DFT results

With PET-OMat-S (machine-learned potential), we obtain for RhAl3 (Cmcm) a formation enthalpy of -0.6 eV/atom.